DFT results

[r2SCAN+rVV10] α-AlF₃(011̄2) carrying one AlF₃ adspecies, added Al atom (originally bonded to 5 F) carrying 3 Me2amd (the surface has 3 F fewer; Me2amd = N,N'-dimethylacetamidinate), 1.92 nm² supercell (remark: a state may be metastable): Bader charge of the Al atom = 2.56 e, total Bader charge of the ligands = -2.34 e, outward displacement of the Al atom = 0.87 Å, length of the Al atom's shortest bond to the surface = 1.81 Å, number of the Al atom's remaining bonds to the surface = 1
[r2SCAN+rVV10] bare α-Al2O3(0001), top Al atom (originally bonded to 3 O) carrying 2 CF3COO (the surface has 2 H on its O atoms), 1.37 nm² cell (remark: a state may be metastable): Bader charge of the Al atom = 2.60 e, total Bader charge of the ligands = -1.79 e, outward displacement of the Al atom = 0.98 Å, length of the Al atom's shortest bond to the surface = 1.74 Å, number of the Al atom's remaining bonds to the surface = 3